Calculated properties

* amorphous SiO2 with 4.1 F atoms/nm², C atom (bonded to 3 H and C) of intact adsorbed BuNH2, adsorbed at a surface density of 0.69 × 10¹⁴ per cm²: r²SCAN ΔSCF on r²SCAN+rVV10 geometries (remark: not checked against measurements; one small patch, and a learned potential made the glass; the surface is metastable, as it has a lower form) core-level C 1s binding-energy shift (relative to C bonded to 3 H and C in gaseous BuNH2) 0.23 eV, initial-state part of the C 1s shift (relative to C bonded to 3 H and C in gaseous BuNH2) 0.75 eV, final-state (screening) part of the C 1s shift (relative to C bonded to 3 H and C in gaseous BuNH2) -0.52 eV